DFT results

SevenNet-l3i5 (machine-learned potential) predicts that Ti3Au2 (space group I4/mmm) (remark: doubtful: it relaxed to a cell whose proportions differ from the given one's by over 8%) has a lowest optical phonon at the zone centre (negative if imaginary) of 74.33 cm⁻¹.